gaseous AuMe3(NCMe), NCMe: acetonitrile; PBE0-D3(BJ); r_min(Au–C), centre to ligand: 2.015 Å; longest Au-C bond length, centre to ligand: 2.105 Å; d_Au-N (central atom-ligand bond): 2.092 Å; intrinsic atomic orbital charge on the central Au: 1.01 e; q(Au) of the central atom from Bader analysis: 0.54 e
gaseous AuMe3(PMe3), name: trimethyl(trimethylphosphine)gold; ωB97X-D3(BJ); distance from the Au centre to the nearest ligand C atom: 2.066 Å; maximum Au–C distance (central atom to ligand): 2.112 Å; Au–P separation: 2.322 Å; minimum bond angle θ(C–Au–C): 88 degrees; widest C–Au–C angle: 177 degrees; minimum bond angle θ(C–Au–P): 90 degrees
gaseous AuMe3(NMe3); PBE0-D3(BJ); r_min(Au–C), centre to ligand: 2.024 Å; longest Au-C bond length, centre to ligand: 2.103 Å; d_Au-N (central atom-ligand bond): 2.253 Å; intrinsic atomic orbital charge on the central Au: 0.95 e; q(Au) of the central atom from Bader analysis: 0.48 e
gaseous AuMe2(PMe3), name: dimethyl(trimethylphosphine)gold; ωB97X-D3(BJ); distance from the Au centre to the nearest ligand C atom: 2.079 Å; maximum Au–C distance (central atom to ligand): 2.243 Å; Au–P separation: 2.312 Å; C-Au-C bond angle: 93 degrees; minimum bond angle θ(C–Au–P): 94 degrees; maximum C-Au-P angle: 173 degrees
gaseous AuMe3(py), py: pyridine; PBE0-D3(BJ); r_min(Au–C), centre to ligand: 2.022 Å; longest Au-C bond length, centre to ligand: 2.102 Å; d_Au-N (central atom-ligand bond): 2.153 Å; intrinsic atomic orbital charge on the central Au: 0.98 e; q(Au) of the central atom from Bader analysis: 0.51 e
gaseous AuMe3(PEt3); PBE0-D3(BJ); r_min(Au–C), centre to ligand: 2.064 Å; longest Au-C bond length, centre to ligand: 2.107 Å; d_Au-P (central atom-ligand bond): 2.337 Å; intrinsic atomic orbital charge on the central Au: 0.91 e; q(Au) of the central atom from Bader analysis: 0.32 e